First-principles data

Au3Cu2Pd3 [No. 71] by r²SCAN => absorption cross section per unit volume of a small sphere in water from 400 to 700 nm 20 μm²/μm³, absorption cross section per unit volume of a small sphere in water from 700 to 1350 nm 4.7 μm²/μm³
CrWB2 [No. 38] by r²SCAN => absorption cross section per unit volume of a small sphere in water from 400 to 700 nm 14 μm²/μm³, absorption cross section per unit volume of a small sphere in water from 700 to 1350 nm 4.9 μm²/μm³
CoMg2B6 [No. 55] by r²SCAN => absorption cross section per unit volume of a small sphere in water from 400 to 700 nm 11 μm²/μm³, absorption cross section per unit volume of a small sphere in water from 700 to 1350 nm 4.3 μm²/μm³
Zn8Au6Sc [No. 148] by r²SCAN => absorption cross section per unit volume of a small sphere in water from 400 to 700 nm 13 μm²/μm³, absorption cross section per unit volume of a small sphere in water from 700 to 1350 nm 5.2 μm²/μm³
Mg2YCa [No. 225] by r²SCAN => absorption cross section per unit volume of a small sphere in water from 400 to 700 nm 29 μm²/μm³, absorption cross section per unit volume of a small sphere in water from 700 to 1350 nm 8.1 μm²/μm³
TiCu8Zn2 [C2/m] by r²SCAN => absorption cross section per unit volume of a small sphere in water from 400 to 700 nm 12 μm²/μm³, absorption cross section per unit volume of a small sphere in water from 700 to 1350 nm 3.3 μm²/μm³
Sc4Pd5Au [C2/m] by r²SCAN => absorption cross section per unit volume of a small sphere in water from 400 to 700 nm 21 μm²/μm³, absorption cross section per unit volume of a small sphere in water from 700 to 1350 nm 6.8 μm²/μm³
LaYGe3 [Cmcm] by r²SCAN => absorption cross section per unit volume of a small sphere in water from 400 to 700 nm 14 μm²/μm³, absorption cross section per unit volume of a small sphere in water from 700 to 1350 nm 5.5 μm²/μm³